[r²SCAN with the gap of HSE06, with independent particles] GaHfNbO6 in I-4, tetragonal, gap: HSE06, wavelength: 196, period: 102, width: 30, height: 152: n (film, λ = 196 nm) = 2.21, Im(ñ) of the film at 196 nm = 1.16